Computed values

zinc-blende aluminum arsenide (F-43m, #216), C-H pair (C_{As}–H_{i}), q = 0 by DFT-r2SCAN (remark: such values missed their lab check, which had only other elements; one k-point can split like atoms by about 0.3 eV) -> ΔEB(Al 2p) relative to the perfect crystal (initial state, mean of 3 atoms 2.2 Å from the defect centre) -0.19 eV, initial-state Al 2p core-level binding energy shift relative to the pristine crystal for an atom 2.7 Å from the defect center 0.71 eV
non-crystalline In-Ga oxide of metal composition In:Ga = 1:1, In atom (bonded to 5 O and 1 H; to 6 O without the defect; 2.42 Å from the defect) at an O vacancy holding one H (charge -1; as H on metal; the missing O was bonded to 3 In and 1 Ga; nearest metals In at 1.6 Å, Ga at 1.7 Å, In at 2.4 Å, In at 2.4 Å and Ga at 3.6 Å) by DFT-r2SCAN (remark: such values missed their lab check, which had only other elements; a learned potential made the glass; metals trap two of the electrons, and in HSE06 such forms are almost never as stable as charge +1; the sign means little, as η is near 1) -> indium-115 quadrupolar coupling C_Q 212 MHz, electric field gradient asymmetry parameter 0.95
perovskite SrTiO3/CaTiO3 (001) superlattice, 1 then 3 cation planes, unstressed, s.g. Pmc2₁, a ≤ b in pseudocubic axes by DFT (LDA) (remark: not checked against measurements; omits the quantum motion that keeps real SrTiO3 non-polar) -> mean Ti polar displacement ⟨ua⟩ 0.008 angstrom, mean Ti polar displacement ⟨ub⟩ 0.008 angstrom, average c-axis polar displacement of titanium atoms 0.000 angstrom
non-crystalline Al2O3 carrying 7.2 OH per nm² of surface, surface O atom (bonded to H and Al, and to Zr of the adsorbate; 0.2 Å above the adsorbate-free surface's top heavy atom) beside reacted Zr(NMe2)4 (turned into C8H25N4Zr (with H from the slab, on O)), 0.45 nm⁻² coverage by r2SCAN on r2SCAN+rVV10 geometries (remark: one small patch, and a learned potential made the glass; the surface is metastable, as it has a lower form; other products may be lower) -> O Bader charge (ground state) -1.44 e, Bader charge on O in the core-hole state, including the charge of the hole -0.89 e
gas-phase dissociative ionization e⁻ + TeCl(NHtBu) → TeCl + NHtBu⁺ (rearranged) + 2 e⁻ by ωB97M-V//ωB97X-D3(BJ) (remark: not checked against measurements) -> thermochemical reaction threshold ΔE(0 K) 7.13 eV
aqueous cleavage of the Si-O bond of SiF3-OAl(OH)3⁻ (a cluster model of a silicate of Al) by acid hydrolysis with H3O⁺, associative pathway, 3 additional explicit waters, etchant concentration 1 mol/L by ωB97M-V/C-PCM//B3LYP-D4 (remark: this method missed its lab check; the metal has fewer neighbors than in many solids, so may react far more easily than its film; the metal may hold too few waters; forms with a further bridge, which can be much lower, were left out) -> free energy of activation ΔG_act (25 °C, max. rise from reactants or any prior minimum) 50.7 kJ/mol, log10 of the reaction rate per bond in 1/s from the Eyring equation at 25 °C with 1 M etchant 3.9
H interstitial near the Ge(001) interface with GeO2, amorphous GeO2 layer, 5.0 Å away from interface 1, bonded to 1 oxygen atom(s) when the charge is +1 and 1 when it is -1 by TASK (remark: one site in one model; shallow levels aren't counted; includes a wider rearrangement of the stack; the H stays a proton, with its electrons on the stack's own atoms; its depth differs with its charge) -> thermodynamically stable charge state with the Fermi level at the Ge valence band maximum 1 e, defect charge state with the Fermi level at the Ge conduction band edge -1 e
fluorinated beta-Ga2O3(010), 11.6 F/nm², ligand transfer F* + SiBr(CH3)3 → Br* + SiF(CH3)3, which hands Br to a top Ga atom (originally bonded to 3 F and 2 O), lateral cell area of 1.37 nm² by ωB97M-V//r2SCAN+rVV10 (remark: r2SCAN+rVV10 missed its lab check on barriers; the surface is metastable, as it has a lower form) -> ΔE‡ relative to the adsorbed state 0.50 eV, apparent activation barrier relative to the separated reactants -0.55 eV, reverse barrier from the adsorbed products 0.94 eV
α-cristobalite SiO2(101) with 4.9 single silanols per nm², gain peak (mostly the O-H stretch of hydrogen-bonded OH bonded to Si) in the infrared difference spectrum (after less before, reacting groups only, field normal to the surface, 20 cm-1 line width) of the step O-SiMe3* + AlMe2(OiPr) → O-AlMe(OiPr)* + SiMe4 (earlier: SiMe3(NMe2) binds at O-H and loses NMe2 as HNMe2), 1.6 nm² cell by r2SCAN+rVV10 (remark: not checked against measurements; the product may have lower forms) -> IR intensity gained per cell (single-line equivalent at equal height) 430 km/mol
reaction NiCp2* + H* → Ni(Cp)* + CpH* on Ni/Si-terminated NiSi(010) (axes b < a < c) by optB88-vdW//rev-vdW-DF2 (remark: this method puts whole depositions too far uphill) -> reaction energy at infinite separation of the adsorbed species -2.47 eV
titanium disilicide (Fddd, #70), Pd randomly substituted for Ti, concentration 9% on the titanium sublattice, 2.9 per 100 sites overall by DFT-PBEsol -> minimum Pd–Pd nearest-neighbor distance 3.20 angstrom, d_min(Pd–Ti) 3.12 angstrom, d_min(Pd–Si) 2.51 angstrom, minimum Ti–Ti nearest-neighbor distance 3.13 angstrom, d_min(Ti–Si) 2.48 angstrom, minimum Si–Si nearest-neighbor distance 2.44 angstrom
iridium oxide (P42/mnm, #136), Ir-site Fe (Fe_{Ir}), chemical-potential range limited by precipitation of the pure elements or by vacancies forming spontaneously, without other compounds as competing phases by DFT-r2SCAN (remark: not checked against measurements) -> dissolution energy of Fe from bulk Fe (Ir-rich) -1.57 eV, dissolution energy of Fe from bulk Fe (O-rich) -4.42 eV